First-principles data

With DFT-LDA, we obtain for HfZrGe [P4/nmm] a calculated band-gap energy of 0.0 eV.

Calculations on Ag<sub>2</sub>GeS<sub>2</sub>Se [Cmc2<sub>1</sub>] with evGW0@r2SCAN yield a calculated band-gap energy of 1.5 eV.